First-principles data

With transition-state theory on rev-vdW-DF2//r²SCAN+rVV10, we obtain for (1-ethyl-1,4-cyclohexadiene)(ethylbenzene)ruthenium adsorbed on a full inhibitor layer of butanal (bound by butanal → C4H7O* + ½ H2; 5.6 per nm²) on bare TiN(100) (1.78 nm² cell, gas at 10 Pa) (remark: not checked against measurements; its electronic state is in doubt; with estimated vibrations) a log₁₀ of the equilibrium fractional surface coverage of the undissociated molecule at 250 °C, reactions excluded of -10.8.
With r²SCAN+rVV10, we obtain for HfCl4 adsorbed on a full inhibitor layer of acetic acid (bound by AcOH + OH* → C2H3O2* + H2O; 6.7 per nm²) on non-crystalline HfO2 with 6.7 surface OH groups per square nanometer (simulation cell cross-section 1.19 nm²) (remark: not checked against measurements; one patch of a glass that a learned potential made) an adsorption energy of the intact molecule, negative when bound of -1.57 eV.
With HSE06 ΔSCF on r²SCAN+rVV10 geometries, we obtain for an N atom (in C8H24N4Ta; bonded to 2 C and Ta, and to Al of the surface; one of 2 alike) of reacted Ta(NMe2)5 (split into C8H24N4Ta (on Al and O) and C2H6N (on Al)) on bare α-Al2O3(0001) (coverage 0.73 per nm²) (remark: its lab check passed, but had no case like this; other products may be lower) a N 1s core ionization energy (relative to the vacuum level of the surface with no adsorbate, calibrated using one experimental peak) of 404.42 eV.
Calculations on the gas-phase dissociative electron attachment e⁻ + ZrCp(OH)2 → Zr(OH)2⁻ + Cp with ωB97M-V//ωB97X-D3(BJ) (remark: not checked against measurements) yield a thermochemical onset at 0 K of 4.01 eV.
With DFT (r2SCAN), we obtain for an O atom (neighbours Ga at 1.84 Å (which has 3 O), In at 2.06 Å (6 O), Zn at 2.10 Å (5 O); 3.15 Å from the defect) at an O vacancy (charge +1; the missing O was bonded to 2 In and 2 Ga; nearest metals Ga at 1.9 Å, In at 2.3 Å, Ga at 2.5 Å, In at 2.8 Å and In at 3.6 Å) in non-crystalline In–Ga–Zn oxide with [In]:[Ga]:[Zn] = 2:3:1 (remark: not checked against measurements; a learned potential made the glass; it may ionize in a larger cell; this form is never the stable one in HSE06) an isotropic ¹⁷O hyperfine constant a_iso of -38.1 MHz, a smallest-magnitude principal component of the oxygen-17 hyperfine interaction of -27.7 MHz, an intermediate-magnitude principal value of the ¹⁷O hyperfine tensor of -28.4 MHz and a largest-magnitude ¹⁷O A-tensor principal component of -58.1 MHz.
With DFT (PBEsol), we obtain for a free-standing 1.25 nm diameter [100] nanowire of Pt (Fm-3m) (32 atoms per repeat) (remark: this method missed its lab check on elements' work functions) a WF of 5.43 eV.
Calculations on an O atom (bonded to 1 In, 1 Ga and 1 Zn; 3.04 Å from the defect) at interstitial H (charge -1; as H on metal; nearest metals In at 1.8 Å, In at 2.9 Å, Zn at 3.3 Å, In at 3.4 Å and Zn at 3.5 Å) in low-density non-crystalline InGaZnO4 (mass density 5.24 g/cm³) with DFT (r2SCAN) (remark: not checked against measurements; a learned potential made the glass; usually not the lowest form at this charge; without the cell's charged background, about 0.2 eV higher per unit of positive charge; with the core hole its sign may differ) yield an O 1s binding energy shift in the initial-state approximation, relative to the O mean in the pristine film of -0.47 eV and a change in the atom's initial-state O 1s binding energy on introducing the defect of -0.23 eV.
Calculations on a C atom (in C6H14NSi; bonded to H, N and 2 C; one of 2 alike) of reacted SiH3(NiPr2) (split into C6H14NSi (on Rh) and 3 × H (on Rh)) on Rh(111) (clean surface) (coverage 1.01 × 10¹⁴ cm⁻²) with PBEsol ΔSCF on r²SCAN+rVV10 geometries (remark: not checked against measurements; other products may be lower; the hole is probably overscreened in this small cell; a charge-transfer final state, so the main line may lie higher) yield a core-level C 1s binding-energy shift (relative to C bonded to H, N and 2 C in gaseous SiH3(NiPr2), after adding the adsorbate-free surface's work function) of -0.27 eV.
Calculations on the reaction Si-Si + HF → Si-F + H-Si of one molecule with one Si-Si bond in Si40C44H60 model of a-SiC:H at 42 at% H (at one representative 2.48 Å bond, attacked Si coordinated to 3 C and 1 Si, leaving Si coordinated to 3 C and 1 Si at 99°, 107° and 110° to that bond) with r²SCAN+rVV10 (remark: this method missed its lab check on reaction energies; the glass is a bond-switching model) yield a change in Gibbs free energy on reaction at 1 bar per gaseous species and 25 °C of 0.59 eV, a change in Gibbs free energy on reaction at 1 bar per gaseous species and 400 °C of 1.21 eV and a change in Gibbs free energy on reaction at 1 bar per gaseous species and 900 °C of 2.02 eV.
With ωB97M-V//ωB97X-D3(BJ), we obtain for the gas-phase dissociation TiEtCl3⁻ → TiCl3⁻ + C2H5 (remark: not checked against measurements; unsure, as CCSD(T) disagrees) a dissociation energy at 0 K of 2.20 eV.
Calculations on germanium (space group Fd-3m) with a substitutional gallium concentration of 1.4×10²¹ atoms/cm³ (3.12 at.%) (periodic array of neutral dopants, at the undoped r2SCAN lattice, conduction band edge taken at L) with DFT (r2SCAN) (remark: the same calculation in HSE06 missed its lab check) yield an effect of spin-orbit interaction on the optical effective mass m*_opt (pure host, rigid bands, equal hole count) of 9 %.
With r²SCAN-D4/SMD//B3LYP-D4 with no outer waters, we obtain for the aqueous conversion of [Ni(C2O4)2(H2O)2]²⁻ (octahedral, triplet, ligand bound by 4 carboxyl O) to [Ni(C2O4)2]²⁻ (square planar, singlet, ligand bound by 4 carboxyl O) (balanced by liquid water; ligand, in any protonation state: oxalate) (remark: not checked against measurements) a change in standard Gibbs free energy at 25 °C of 48.3 kJ mol⁻¹.
Calculations on an O atom (neighbours In at 2.02 Å (which has 4 O), In at 2.06 Å (5 O), In at 2.23 Å (6 O)) in non-crystalline In–Ga–Zn oxide with [In]:[Ga]:[Zn] = 4:1:1 (undefected host, quenched structure no. 1, broadening width 1 eV, energies corrected to reproduce the experimental peak in ZnO) with LAK with a full core hole on r²SCAN geometries (remark: not checked against measurements; a learned potential made the glass) yield an O K-edge absorption cross section at the 1st of 4 peaks of 0.76 Mb, an oxygen K-edge photoabsorption cross section at peak 2 of 4 of 0.75 Mb, a maximum cross-section of the 3rd of 4 peaks in the O K-edge absorption spectrum of 0.76 Mb and a peak absorption cross section σ_peak at the oxygen K edge (4th peak out of 4) of 0.40 Mb.
With PBE0-D3(BJ)//ωB97X-D3(BJ), we obtain for the gas-phase dissociative ionization e⁻ + 1-C4H8 → allyl + CH3⁺ + 2 e⁻ (parent molecule: 1-butene, allyl: allyl radical) a thermochemical onset at 0 K of 13.04 eV.
Calculations on the gas-phase dissociative electron attachment e⁻ + VO(OH)2 → VO(OH) + OH⁻ with PBE0-D3(BJ)//ωB97X-D3(BJ) (remark: not checked against measurements) yield a thermochemical onset at 0 K of 3.02 eV.
Calculations on InSb (indium antimonide) (No. 216) (under uniaxial tension along [110], all other stress components relaxed) with RPBE yield a true axial stress σt under 1% tensile strain of 0.50 GPa, a true axial stress σt under 2.5% tensile strain of 1.18 GPa, a true axial stress σt under 5% tensile strain of 2.21 GPa, a true axial stress σt under 7.5% tensile strain of 3.10 GPa, a true axial stress σt under 10% tensile strain of 3.85 GPa and a true axial stress σt under 12.5% tensile strain of 4.48 GPa.
Calculations on the aqueous equilibrium [MnF3(H2O)3]⁻ ⇌ [MnF3(OH)]²⁻ + 2 H2O + H⁺ with PBE0-D3(BJ)/SMD//B3LYP-D4 with no outer waters and a literature proton hydration energy (remark: the same calculation in ωB97M-V/SMD missed its lab check; the method's mean absolute error on like measurements is 4.1 log units) yield a pK_a at 25 °C of 11.8.
Calculations on gaseous HfCl3(NCO)⁺ (doublet, cation of: trichloro(isocyanato)hafnium) with ωB97X-D3(BJ) yield a maximum Cl-Hf-N angle of 108 deg.
With rev-vdW-DF2//r²SCAN+rVV10, we obtain for the etch reaction ScF3(s) + 2 PMe3(g) → ScF3(PMe3)2(g) of ScF3 in its bulk form (Pm-3m) (remark: only r2SCAN+rVV10 has a lab check's verdict) an overall reaction energy per atom removed of 1.25 eV.
Calculations on substitutional Al on the Ti site 4.2 Å below the Si-terminated C49-TiSi2(021) surface (axes a < c < b) with rev-vdW-DF2 (remark: this method missed its lab check on pure metals; the real surface would probably be partly covered by its own adatoms) yield a substitution energy E_sub (Al on the Ti site, elemental solid reference states) of 3.48 eV.
With optB88-vdW//r²SCAN+rVV10, we obtain for the reaction Mo(CO)6 → MoC6O6(NH2)* (in which the surface's Si-N bond parts, with what it took from the surface in brackets) at a full inhibitor layer of 2,2,6,6-tetramethyl-3,5-heptanedione (enol) (bound by Hthd + NH2* → C11H19O2* + NH3; 1.7 per nm²) on amorphous Si3N4 with 4.3×10¹⁴ cm⁻² NH2 and 4.3×10¹⁴ cm⁻² NH (simulation cell cross-section 1.16 nm²) (remark: not checked against measurements; from a constrained structure, not a true saddle; its edge-sharing tetrahedra may be unusually reactive; one patch of a glass that a learned potential made; the slab has a lower form) a transition-state energy relative to the separated reactants of 4.13 eV, an Ea from the adsorbed state of 4.73 eV and a ΔE‡ shift of the TS level by the inhibitor (inhibited − uninhibited, best site on each) of 3.23 eV.
With PBEsol + Boltzmann transport with a constant mean free path, we obtain for NiYGe3 (No. 65) (geometry optimized at the r²SCAN level, axis convention a < c < b) (remark: the same calculation in r2SCAN missed its lab check; a component's sign depends on the scattering that is assumed; so anisotropic that a polycrystal's value can lie far from the mean) a 295 K ordinary Hall coeff. (low field, B along a, − for electrons, + for holes) of -0.230 ×10⁻¹⁰ m³/C, a normal Hall coefficient at 295 K (low field along b, negative for n-type conduction) of 4.47 ×10⁻¹⁰ m³/C, a low-field ordinary RH (295 K, H ∥ c) of -3.43 ×10⁻¹⁰ m³/C and a directionally averaged low-field Hall coefficient R0 at T = 295 K of 0.270 ×10⁻¹⁰ m³/C.
Calculations on fluorite-type PtAl2 (Fm-3m) with DFT (r2SCAN) (remark: not checked against measurements) yield a ρ₀λ product (constant mean free path approximation) of 8.18 ×10⁻¹⁶ Ω m².
Calculations on gaseous CH3F (name: fluoromethane) with binary-encounter-Bethe (BEB) theory on Hartree-Fock orbitals with an ωB97M-V threshold (remark: not checked against measurements) yield a position of the maximum in the electron ionisation cross-section of 96 eV.
Calculations on Cl substituting for Al at the Σ5 (310)[001] symmetric tilt grain boundary in CsCl-type NiAl (substituting for Al 0.5 Å from the boundary plane, one solute atom per 0.78 nm²) with DFT (r2SCAN) (remark: not checked against measurements; the solute relaxes over 1 Å off that site) yield an impurity segregation energy with respect to a substitutional lattice site in bulk NiAl (negative if bound) of -1.14 eV.
With RPBE on rescaled r²SCAN geometries (VASP), we obtain for Ag_Ru at the (111) intrinsic stacking fault in Ru (ruthenium) (No. 225) (remark: not checked against measurements; the reference site may not be converged) an E_seg at the site nearest the fault plane, negative for binding of 0.586 eV and a minimum segregation energy among sites near the fault, negative if attractive of -0.078 eV.
With r²SCAN+rVV10, we obtain for the reaction Zr(acac)2* + 2 F* → Zr vacancy + ZrF2(acac)2(g) at a top Zr atom (originally bonded to 6 F) on amorphous ZrF4 (1.39 nm^2 surface supercell) (remark: not checked against measurements; a state may be metastable; crowded by its periodic images; one site of one small amorphous model) a desorption energy of the etching product of 3.80 eV.
With DFT (r2SCAN), we obtain for an O atom (bonded to 1 Ga and 3 Zn; 2.88 Å from the defect) at interstitial H (charge -1; as H on metal; nearest metals Zn at 1.6 Å, Zn at 1.8 Å, Zn at 2.6 Å, Ga at 2.9 Å and Zn at 3.2 Å) in amorphous ternary oxide containing gallium and zinc in a mole ratio of 1 to 5 (remark: such values missed their lab check; a learned potential made the glass; usually not the lowest form at this charge) a C_Q (e²qQ/h) of ¹⁷O of -2.46 MHz and a quadrupolar asymmetry parameter ηQ of 0.72.
With r²SCAN with HSE06 band edges, we obtain for P on W's site in WO3 (P21/c) (with the pure elements as reservoirs) (remark: not checked against measurements) a formation energy with the Fermi level at midgap of 3.78 eV and a preferred defect charge q with the electron chemical potential at mid-gap of 2 e.
Calculations on an ordered alloy with C on 1 of 8 P sites in InP (F-43m) (neutral In8P7C cell of symmetry F-43m, in tension along [111], other stresses relaxed) with DFT (PBEsol) (remark: not checked against measurements; earlier instabilities weren't tested) yield a theoretical tensile strength, taken at the first true-stress peak of 12.1 GPa, an engineering tensile strain at peak stress of 15.6 % and a relative change in ideal tensile strength (ITS) compared with the undoped material of -3.7 %.
Calculations on the gas-phase reaction AuMe(N2) → AuMe + N2 with a collision-limit estimate on ωB97M-V//PBE0-D3(BJ) (remark: not checked against measurements) yield a log10 of the upper limit to the high-pressure-limit rate constant (s⁻¹) at 200 °C of 11.0, a log10 of the upper limit to the high-pressure-limit rate constant (s⁻¹) at 300 °C of 12.0 and a log10 of the upper limit to the high-pressure-limit rate constant (s⁻¹) at 400 °C of 12.7.
With DLPNO-CCSD(T)/CBS//B3LYP-D4 plus ωB97M-V/SMD solvation, we obtain for the aqueous cleavage of the Hf-N bond of Hf(OH)3-NH2 (a cluster model of the oxidised surface of a nitride of Hf) by OH⁻ (3 further explicit waters, etchant at 1 mol/L, hydrolysis) (remark: this method missed its lab check; includes the metal's uptake of water; the metal may hold too few waters) a Gibbs free energy of association of the separated reactants into the reactant complex at 25 °C of -142.6 kJ mol⁻¹, a G(TS) − ΣG(isolated reactants) for Hf–N bond cleavage at 25 °C of -92.5 kJ mol⁻¹ and a G(product complex) − G(separated reactants) at 25 °C of -125.8 kJ mol⁻¹.